PBEsol ΔSCF on r²SCAN+rVV10 geometries gives a Si atom (bonded to C and 3 Cl, and to N of the surface) of intact adsorbed SiMeCl3 on pristine TiN (100) facet (adsorbed at an areal density of 0.86/nm²) (remark: its lab check passed, but had no case like this; at best metastable, as a reacted form is lower) a BE(Si 2p3/2) relative to the Fermi edge with single-line experimental calibration of 102.24 eV.
HSE06 ΔSCF on r²SCAN+rVV10 geometries predicts that a surface Si atom (bonded to H, Si and 2 Ge; 1.6 Å below the adsorbate-free surface's top heavy atom) beside reacted SiHCl3 (split into Cl3HOSi (with OH from the slab, with no bond to the surface) and H (on Si)) on (100) surface of Si₀.₅Ge₀.₅ with each dimer capped by OH at silicon and H at germanium, the groups alternating sides along the row (adsorbed at an areal density of 0.82/nm²) (remark: its lab check passed, but had no case like this; one random arrangement of the alloy; other products may be lower) has a BE(Si 2p3/2) relative to E_vac of the surface prior to adsorption (single-line experimental calibration) of 103.87 eV and a Si 2p3/2 CLS relative to the substrate component of 0.14 eV.
RPBE ΔSCF on r²SCAN+rVV10 geometries predicts that a Si atom (bonded to O and 3 C) of intact adsorbed SiMe3(OH) on clean (010) face of orthorhombic NiSi (Pnma, shortest axis b) (adsorbed at an areal density of 0.89/nm²) (remark: its lab check passed, but had no case like this; the thin slab distorts; the surface is metastable, as it has a lower form; the hole is probably overscreened in this small cell) has a BE(Si 2p3/2) relative to the Fermi edge with single-line experimental calibration of 101.98 eV and a Si 2p3/2 CLS relative to the substrate component of 2.31 eV.
HSE06 ΔSCF on r²SCAN+rVV10 geometries gives a surface Si atom (bonded to 3 N and H; 0.4 Å below the adsorbate-free surface's top heavy atom) beside intact adsorbed B2H6 on pristine β-Si₃N₄(0001) (adsorbed at an areal density of 0.67/nm²) (remark: its lab check passed, but had no case like this; the surface is metastable, as it has a lower form; at best metastable, as a reacted form is lower) a BE(Si 2p3/2) relative to E_vac of the surface prior to adsorption (single-line experimental calibration) of 107.25 eV and a Si 2p3/2 CLS relative to the substrate component of 0.44 eV.
PBEsol ΔSCF on r²SCAN+rVV10 geometries predicts that a Si atom (bonded to C and 3 Cl) of intact adsorbed SiMeCl3 on (2×2) phase of fcc-site O on Ir(111) at 1/4 ML coverage (adsorbed at an areal density of 0.98/nm²) (remark: its lab check passed, but had no case like this; at best metastable, as a reacted form is lower) has a BE(Si 2p3/2) relative to the Fermi edge with single-line experimental calibration of 102.33 eV.
PBEsol ΔSCF on r²SCAN+rVV10 geometries gives a Si atom (in C3H9OSi; bonded to O and 3 C) of reacted SiMe3(OH) (split into C3H9OSi (on Hf) and H (on O)) on bare monoclinic HfO2(-111) (coverage 0.76 per nm²) (remark: its lab check passed, but had no case like this; other products may be lower) a BE(Si 2p3/2) relative to E_vac of the surface prior to adsorption (single-line experimental calibration) of 105.40 eV.
HSE06 ΔSCF on r²SCAN+rVV10 geometries predicts that a surface Si atom (bonded to 3 C, and to C of the adsorbate; 0.1 Å above the adsorbate-free surface's top heavy atom) beside reacted SiMe3Cl (split into C2H6ClSi (on C and Si) and CH3 (on Si)) on bare 4H-SiC(11-20) (coverage 0.93 per nm²) (remark: its lab check passed, but had no case like this; other products may be lower) has a BE(Si 2p3/2) relative to E_vac of the surface prior to adsorption (single-line experimental calibration) of 105.41 eV and a Si 2p3/2 CLS relative to the substrate component of -0.15 eV.
HSE06 ΔSCF on r²SCAN+rVV10 geometries gives a Si atom (in C2H9N2Si; bonded to H and 2 N, and to O of the surface) of the adsorbed product of the step O-SiH(NMe2)2* + NH3 → O-SiH(NH2)(NMe2)* + HNMe2 (earlier: SiH(NMe2)3 binds at O-H and loses NMe2 as HNMe2) on (101)-oriented α-cristobalite SiO₂ with a single-silanol surface concentration of 4.9 × 10¹⁴ cm⁻² (adsorbed at an areal density of 0.61/nm²) (remark: its lab check passed, but had no case like this; the product may have lower forms) a BE(Si 2p3/2) relative to E_vac of the surface prior to adsorption (single-line experimental calibration) of 107.63 eV and a Si 2p3/2 CLS relative to the substrate component of -1.07 eV.
PBEsol ΔSCF on r²SCAN+rVV10 geometries gives a Si atom (bonded to C and 3 Cl) of intact adsorbed SiMeCl3 on clean (0001) surface of ruthenium (adsorbed at an areal density of 0.99/nm²) (remark: its lab check passed, but had no case like this; at best metastable, as a reacted form is lower) a BE(Si 2p3/2) relative to the Fermi edge with single-line experimental calibration of 102.59 eV.
PBEsol ΔSCF on r²SCAN+rVV10 geometries gives a Si atom (in C3H9Si; bonded to 3 C, and to O of the surface) of reacted SiMe3Cl (split into C3H9Si (on O) and Cl (on Ga)) on OH-terminated β-Ga₂O₃(010) with 5.8 terminal and 5.8 bridging hydroxyls per nm² (adsorbed at an areal density of 0.73/nm²) (remark: its lab check passed, but had no case like this; other products may be lower) a BE(Si 2p3/2) relative to E_vac of the surface prior to adsorption (single-line experimental calibration) of 106.26 eV.
PBEsol ΔSCF on r²SCAN+rVV10 geometries gives a Si atom (in I2Si; bonded to 2 I, and to Co and Si of the surface) of reacted SiI4 (split into I2Si (on Co and Si) and 2 × I (on Co and Si)) on clean CoSi₂(111) surface with Si–Co–Si trilayer termination (adsorbed at an areal density of 0.91/nm²) (remark: its lab check passed, but had no case like this; other products may be lower) a BE(Si 2p3/2) relative to the Fermi edge with single-line experimental calibration of 100.25 eV and a Si 2p3/2 CLS relative to the substrate component of 0.68 eV.
PBEsol ΔSCF on r²SCAN+rVV10 geometries gives a surface Si atom (bonded to 3 Si, and to Si of the adsorbate; 0.4 Å below the adsorbate-free surface's top heavy atom) beside intact adsorbed SiH2(NEt2)2 on bare (100)-oriented silicon surface with asymmetric dimers in a primitive (2×2) pattern (adsorbed at an areal density of 0.42/nm²) (remark: its lab check passed, but had no case like this; partly dissociated, with a bond stretched by over 18%; at best metastable, as a reacted form is lower) a BE(Si 2p3/2) relative to E_vac of the surface prior to adsorption (single-line experimental calibration) of 104.31 eV and a Si 2p3/2 CLS relative to the substrate component of -0.03 eV.
r²SCAN ΔSCF on r²SCAN+rVV10 geometries gives a Si atom (in SiH3; bonded to 3 H, and to O of the surface) of reacted SiH4 (split into SiH3 (on O) and H (on Zn)) on hydroxylated wurtzite ZnO(0001), with 5.6 bridging OH per nm² (coverage 0.92 per nm²) (remark: its lab check passed, but had no case like this; the slab has an unscreened polarization field; the slab's own field lowers the top's lines by roughly 0.2 eV against the substrate's; other products may be lower) a BE(Si 2p3/2) relative to E_vac of the surface prior to adsorption (single-line experimental calibration) of 103.88 eV.
HSE06 ΔSCF on r²SCAN+rVV10 geometries predicts that a Si atom (in ClH2Si; bonded to 2 H and Cl, and to 2 O of the surface) of the adsorbed product of the step O-H* + SiH2Cl2 → O-SiH2Cl* + HCl on surface-hydroxylated m-ZrO₂(-111) (4.5 OH_br/nm²) (adsorbed at an areal density of 0.75/nm²) (remark: its lab check passed, but had no case like this; the product may have lower forms) has a BE(Si 2p3/2) relative to E_vac of the surface prior to adsorption (single-line experimental calibration) of 106.25 eV.
RPBE ΔSCF on r²SCAN+rVV10 geometries gives a Si atom (bonded to 3 H and N, and to 3 Co of the surface; one of 2 alike) of intact adsorbed trisilylamine on clean (0001) surface of cobalt (adsorbed at an areal density of 1.19/nm²) (remark: its lab check passed, but had no case like this; at best metastable, as a reacted form is lower) a BE(Si 2p3/2) relative to the Fermi edge with single-line experimental calibration of 100.44 eV.
RPBE ΔSCF on r²SCAN+rVV10 geometries gives a Si atom (bonded to 3 H and N, and to 2 Mo of the surface) of intact adsorbed SiH3(NEt2) on bare Mo(110) (coverage 0.89 per nm²) (remark: its lab check passed, but had no case like this; at best metastable, as a reacted form is lower) a BE(Si 2p3/2) relative to the Fermi edge with single-line experimental calibration of 100.33 eV.
PBEsol ΔSCF on r²SCAN+rVV10 geometries predicts that a Si atom (in Cl3Si; bonded to 3 Cl, and to Mg of the surface) of the adsorbed product of the step Si2Cl6 → SiCl3* + SiCl3* (SiCl3 = trichlorosilyl) on pristine MgO (100) facet (adsorbed at an areal density of 0.71/nm²) (remark: its lab check passed, but had no case like this; the product may have lower forms) has a BE(Si 2p3/2) relative to E_vac of the surface prior to adsorption (single-line experimental calibration) of 105.72 eV.
PBEsol ΔSCF on r²SCAN+rVV10 geometries predicts that a Si atom (in C3H9Si; bonded to 3 C, and to 2 Cu of the surface) of the adsorbed product of the step SiMe3(NMe2) → SiMe3* + NMe2* on clean (110) surface of copper (adsorbed at an areal density of 0.93/nm²) (remark: its lab check passed, but had no case like this; the product may have lower forms) has a BE(Si 2p3/2) relative to the Fermi edge with single-line experimental calibration of 99.46 eV.
PBEsol ΔSCF on r²SCAN+rVV10 geometries gives a Si atom (in ClSi; bonded to Cl, and to 4 W of the surface) of reacted SiCl2 (split into ClSi (on W) and Cl (on W)) on clean (110) surface of tungsten (adsorbed at an areal density of 0.88/nm²) (remark: its lab check passed, but had no case like this; other products may be lower) a BE(Si 2p3/2) relative to the Fermi edge with single-line experimental calibration of 99.47 eV.
HSE06 ΔSCF on r²SCAN+rVV10 geometries gives a Si atom (in C4H11O3Si; bonded to 3 O, and to O of the surface) of the adsorbed product of the step O-Si(OEt)3* + H2O → O-Si(OH)(OEt)2* + EtOH (earlier: Si(OEt)4 binds at O-H and loses OEt as EtOH) on amorphous InGaZnO4 with 6.9 OH per nm² (coverage 0.86 per nm²) (remark: its lab check passed, but had no case like this; one small patch, and a learned potential made the glass; the surface is metastable, as it has a lower form; the product may have lower forms) a BE(Si 2p3/2) relative to E_vac of the surface prior to adsorption (single-line experimental calibration) of 106.49 eV.
PBEsol ΔSCF on r²SCAN+rVV10 geometries gives a Si atom (in H2ISi; bonded to 2 H and I, and to F of the surface) of reacted SiH2I2 (split into FH2ISi (with F from the slab, with no bond to the surface) and I (on Ti)) on fluorinated anatase TiO₂ (101) with 5.2 terminal F per nm² plus 5.2 bridging F per nm² (adsorbed at an areal density of 0.86/nm²) (remark: its lab check passed, but had no case like this; other products may be lower) a BE(Si 2p3/2) relative to E_vac of the surface prior to adsorption (single-line experimental calibration) of 107.93 eV.
r²SCAN ΔSCF on r²SCAN+rVV10 geometries gives a Si atom (bonded to 3 C and Cl) of intact adsorbed SiMe3Cl on bare hexagonal La₂O₃(0001) surface (adsorbed at an areal density of 0.83/nm²) (remark: its lab check passed, but had no case like this; at best metastable, as a reacted form is lower; a little less sure, as it converged slowly) a BE(Si 2p3/2) relative to E_vac of the surface prior to adsorption (single-line experimental calibration) of 106.43 eV.
PBEsol ΔSCF on r²SCAN+rVV10 geometries predicts that a surface Si atom (bonded to 4 Ti and Si, and to Ru of the adsorbate; level with the adsorbate-free surface's top heavy atom) beside intact adsorbed RuCp2 on bare (001) surface of C54-TiSi₂ (adsorbed at an areal density of 0.64/nm²) (remark: its lab check passed, but had no case like this; the thin slab distorts; the surface is metastable, as it has a lower form; partly dissociated, with a bond stretched by over 18%; a bond of the surface opens) has a BE(Si 2p3/2) relative to the Fermi edge with single-line experimental calibration of 99.21 eV and a Si 2p3/2 CLS relative to the substrate component of 0.05 eV.